Computed values

r2SCAN+rVV10 predicts that ScHf3Te8 (R-3m) has an absorption of a small sphere in water (400 to 700 nm) of 21 μm²/μm³ and an absorption of a small sphere in water (700 to 1350 nm) of 3.0 μm²/μm³.
DFT (r2SCAN) predicts that La2Cu3Au2 (C2/m) has an absorption of a small sphere in water (400 to 700 nm) of 24 μm²/μm³ and an absorption of a small sphere in water (700 to 1350 nm) of 4.8 μm²/μm³.
DFT (r2SCAN) predicts that SrAg2GaGe (Imm2) has an absorption of a small sphere in water (400 to 700 nm) of 14 μm²/μm³ and an absorption of a small sphere in water (700 to 1350 nm) of 6.6 μm²/μm³.
DFT (r2SCAN) gives PdSiP (C2/m) an absorption of a small sphere in water (400 to 700 nm) of 11 μm²/μm³ and an absorption of a small sphere in water (700 to 1350 nm) of 3.3 μm²/μm³.
DFT (r2SCAN) gives GdNi2Ga3 (P6/mmm) an absorption of a small sphere in water (400 to 700 nm) of 16 μm²/μm³ and an absorption of a small sphere in water (700 to 1350 nm) of 8.2 μm²/μm³.
DFT (r2SCAN) predicts that SrLaNi2Sn4 (Amm2) has an absorption of a small sphere in water (400 to 700 nm) of 16 μm²/μm³ and an absorption of a small sphere in water (700 to 1350 nm) of 8.2 μm²/μm³.
DFT (r2SCAN) gives TiPd5Sb (P4/mmm) an absorption of a small sphere in water (400 to 700 nm) of 10 μm²/μm³ and an absorption of a small sphere in water (700 to 1350 nm) of 2.7 μm²/μm³.
r2SCAN+rVV10 gives La4Sb2N2S (C2/m) an absorption of a small sphere in water (400 to 700 nm) of 5.9 μm²/μm³ and an absorption of a small sphere in water (700 to 1350 nm) of 1.8 μm²/μm³.
r2SCAN+rVV10 predicts that Gd2SbI2 (P-3m1) has an absorption of a small sphere in water (400 to 700 nm) of 13 μm²/μm³ and an absorption of a small sphere in water (700 to 1350 nm) of 11 μm²/μm³.
DFT (r2SCAN) gives barium iridate (BaIrO3) (P63/mmc) an absorption of a small sphere in water (400 to 700 nm) of 1.5 μm²/μm³ and an absorption of a small sphere in water (700 to 1350 nm) of 14 μm²/μm³.
DFT (r2SCAN) predicts that SrNi5P2 (Immm) has an absorption of a small sphere in water (400 to 700 nm) of 24 μm²/μm³ and an absorption of a small sphere in water (700 to 1350 nm) of 6.9 μm²/μm³.
DFT (r2SCAN) predicts that ScZr2Ni9 (P4/mmm) has an absorption of a small sphere in water (400 to 700 nm) of 8.2 μm²/μm³ and an absorption of a small sphere in water (700 to 1350 nm) of 1.5 μm²/μm³.
DFT (r2SCAN) gives BaPdSn2 (R-3m) an absorption of a small sphere in water (400 to 700 nm) of 17 μm²/μm³ and an absorption of a small sphere in water (700 to 1350 nm) of 7.2 μm²/μm³.
DFT (r2SCAN) gives Ba2PtZn3Sn4 (P-4m2) an absorption of a small sphere in water (400 to 700 nm) of 17 μm²/μm³ and an absorption of a small sphere in water (700 to 1350 nm) of 7.0 μm²/μm³.
DFT (r2SCAN) gives Ti2NbV2B6 (Cmmm) an absorption of a small sphere in water (400 to 700 nm) of 12 μm²/μm³ and an absorption of a small sphere in water (700 to 1350 nm) of 4.6 μm²/μm³.
DFT (r2SCAN) gives TaMoFe4 (F-43m) an absorption of a small sphere in water (400 to 700 nm) of 11 μm²/μm³ and an absorption of a small sphere in water (700 to 1350 nm) of 3.8 μm²/μm³.